Q: What does r2SCAN+U give for NaCaMnTiSi2O8F [P21/c]?
A: The Λ$_{50}$ (r2SCAN+U phonon BTE, 300 K) is 21.0 nm and the four-phonon scattering fraction for heat-carrying modes at 300 K from the Boltzmann transport equation with r2SCAN+U is 12.0 %.

Task: estimate the r2SCAN+U result for MnMgBi$_{2}$O$_{6}$ [#146].
Answer: Λ$_{50}$ (r2SCAN+U phonon BTE, 300 K) 58.2 nm, four-phonon scattering fraction for heat-carrying modes at 300 K from the Boltzmann transport equation with r2SCAN+U 12.2 % and κ$_{L}$/κ$_{L}$,bulk for 50 nm grains at 300 K (r2SCAN+U) 54.3 %

Task: estimate the r2SCAN+U result for wolframite-type MnMoO4 [P2/c].
Answer: Λ$_{50}$ (r2SCAN+U phonon BTE, 300 K) 11.5 nm and four-phonon scattering fraction for heat-carrying modes at 300 K from the Boltzmann transport equation with r2SCAN+U 5.8 %

Task: estimate the r2SCAN+U result for Mn$_{2}$PbO$_{6}$ [#162].
Answer: Λ$_{50}$ (r2SCAN+U phonon BTE, 300 K) 108.4 nm and four-phonon scattering fraction for heat-carrying modes at 300 K from the Boltzmann transport equation with r2SCAN+U 3.0 %